formula; space group; case; theory; remark; surface formation energy [J/m²]
B13C2 (11-20) surface; R-3m, No. 166; -; r2SCAN; -; 3.06
Y4Zn3In (01-15) surface; R-3m, No. 166; -; r2SCAN; -; 1.19
Ti3Ge (110) surface; I-4, No. 82; -; r2SCAN; -; 1.77
K3I2Br (21-32) surface; P-3m1, No. 164; -; r2SCAN+rVV10; -; 0.24
Y4Si3 (332) surface; I-43d, No. 220; -; r2SCAN; -; 1.41
LuSiB (10-12) surface; P-6m2, No. 187; -; PBEsol; -; 1.94
Zr2Fe3Ge (10-11) surface; P63/mmc, No. 194; -; r2SCAN; -; 2.29
Lu8Y7ScO24; P-3m1; (11-20) surface; r2SCAN; -; 1.34
Y6Co2In (010) surface; Immm, No. 71; -; r2SCAN; -; 1.19
SrPdAs (11-24) surface; P63/mmc, No. 194; -; r2SCAN; -; 0.89
HfZn2Al (111) surface; P4/mmm, No. 123; -; PBEsol; -; 1.95
TiS; P-6m2; (10-11) surface; r2SCAN; -; 1.58
Na23Ba6Ag (331) surface; Fm-3m, No. 225; -; r2SCAN; -; 0.29
Ba2YAg5S6; C2/m; (001) surface; r2SCAN+rVV10; may be polar; 0.81
Ba2PrGaS5 (101) surface; Fmmm, No. 69; -; r2SCAN; -; 0.54
SnNbO4; Cm; (10-1) surface; r2SCAN; -; 0.61
Tb5Se6; C2/m; (20-1) surface; r2SCAN+rVV10; -; 0.74
Sr2GaRuO6; C2/m; (10-1) surface; r2SCAN; -; 1.35
Hg2Mo2O7 (10-4) surface; P2/c, No. 13; -; r2SCAN; -; 0.26
Ta3MnFe8; P3m1; (20-21) surface; r2SCAN; -; 2.80
Al2Ti5N3; R-3m; (10-11) surface; r2SCAN; -; 2.05
Mg2Ag6Ga3 (100) surface; P-1, No. 2; -; r2SCAN; -; 0.88
Li5Nb6O18 (01-1) surface; P1, No. 1; -; r2SCAN; may be polar; 0.81
CaPdHg5 (100) surface; P4/mmm, No. 123; -; r2SCAN; -; 0.53